Simulation summary

Calculations on the vacancy-hydrogen pair (V$_{O}$–H$_{i}$) in θ-aluminium oxide (charge 0, spin 1/2, on the O site with 3 Al at a mean 1.79 Å, about Cs symmetry, nucleus: H with 3 Al at 1.72 to 1.93 Å, part of the defect, 1.91 Å from the atom with the most spin) with PBEsol on HSE06 geometries (remark: this charge is never the stable one) yield an A$_{iso}$(¹H) of 141 MHz, a ¹H anisotropic hyperfine constant b (A∥ = a + 2b) of 17.4 MHz and a net unpaired spin inside the atomic Voronoi polyhedron of 0.194 electrons. Calculations on O on P's site next to interstitial H in zinc-blende GaP in F-43m (charge +1, spin 1/2, about Cs symmetry, nucleus: H with 1 O at 0.99 Å, part of the defect, 2.19 Å from the atom with the most spin) with HSE06 (remark: this charge is never the stable one) yield an A$_{iso}$(¹H) of -15.8 MHz, a ¹H anisotropic hyperfine constant b (A∥ = a + 2b) of 22.7 MHz, a net unpaired spin inside the atomic Voronoi polyhedron of 0.247 electrons, a local s-channel spin population (PAW-sphere projection) of -0.002 electrons and a N$_{p}$↑ − N$_{p}$↓ in the atom's PAW sphere of 0.016 electrons. With PBEsol on HSE06 geometries, we obtain for the yttrium-hydrogen pair (Y$_{Al}$–H$_{i}$) in w-aluminium nitride (charge 0, spin 1/2, about Cs symmetry, nucleus: H with 2 Al at 2.00 Å, 4 N at 2.04 to 2.28 Å and 1 Y at 2.15 Å, part of the defect and with the most spin) (remark: this charge is never the stable one) an A$_{iso}$(¹H) of 919 MHz, a ¹H anisotropic hyperfine constant b (A∥ = a + 2b) of 1.80 MHz and a net unpaired spin inside the atomic Voronoi polyhedron of 0.468 electrons. Calculations on the fluorine-hydrogen pair (F$_{O}$–H$_{i}$) in cubic magnesium monoxide in Fm-3m, no. 225 (charge +1, spin 1/2, about C3v symmetry, nucleus: H with 4 Mg at 1.89 to 2.00 Å, 3 O at 1.92 to 1.93 Å and 1 F at 1.98 Å, part of the defect and with the most spin) with PBEsol on HSE06 geometries (remark: this charge is never the stable one) yield an A$_{iso}$(¹H) of 981 MHz, a ¹H anisotropic hyperfine constant b (A∥ = a + 2b) of 0.30 MHz and a net unpaired spin inside the atomic Voronoi polyhedron of 0.458 electrons. With r2SCAN on HSE06 geometries, we obtain for Sr on Hf's site next to interstitial H in HfO2 in Pca21 (charge 0, spin 1/2, about C1 symmetry, nucleus: H with 1 O at 0.97 Å, 1 Sr at 2.41 Å and 1 Hf at 2.48 Å, part of the defect, 3.54 Å from the atom with the most spin) (remark: this charge is never the stable one; the electron may be partly the host's own) an A$_{iso}$(¹H) of -0.01 MHz, a ¹H anisotropic hyperfine constant b (A∥ = a + 2b) of 1.20 MHz and a net unpaired spin inside the atomic Voronoi polyhedron of 0.000 electrons. With DD-PBE0 on HSE06 geometries, we obtain for the nitrogen-hydrogen pair (N$_{As}$–H$_{i}$) in cubic gallium monoarsenide (charge 0, spin 1/2, about C3v symmetry, nucleus: H with 1 N at 1.04 Å, part of the defect, 2.19 Å from the atom with the most spin) an A$_{iso}$(¹H) of -19.1 MHz, a ¹H anisotropic hyperfine constant b (A∥ = a + 2b) of 19.7 MHz and a net unpaired spin inside the atomic Voronoi polyhedron of 0.184 electrons. With PBEsol on HSE06 geometries, we obtain for the lanthanum-hydrogen pair (La$_{Zr}$–H$_{i}$) in zircon-type ZrSiO$_{4}$ (charge +1, spin 1/2, about C1 symmetry, nucleus: H with 1 O at 0.99 Å, part of the defect, 5.44 Å from the atom with the most spin) (remark: this charge is never the stable one) an A$_{iso}$(¹H) of 0.09 MHz, a ¹H anisotropic hyperfine constant b (A∥ = a + 2b) of 0.35 MHz and a net unpaired spin inside the atomic Voronoi polyhedron of 0.000 electrons.